With SevenNet-0 (machine-learned potential), we obtain for KCdBi in P4/nmm (on the lattice of KMgBi) a lowest Γ-point phonon frequency excluding acoustic modes (imaginary reported as negative) of 20.69 cm-1.

With SevenNet-l3i5 (machine-learned potential), we obtain for ordered CsSn$_{0.5}$Ge$_{0.5}$I$_3$ in P4/m a lowest Γ-point phonon frequency excluding acoustic modes (imaginary reported as negative) of -109.9 cm-1.

Calculations on the hafnium vanadium oxide Hf$_3$VO$_8$ in Amm2 with PET-OMat-S (machine-learned potential) yield a lowest Γ-point phonon frequency excluding acoustic modes (imaginary reported as negative) of -82.73 cm-1.

With r2SCAN meta-GGA, we obtain for In2PAs in P-4m2 a lowest Γ-point phonon frequency excluding acoustic modes (imaginary reported as negative) of 65.40 cm-1.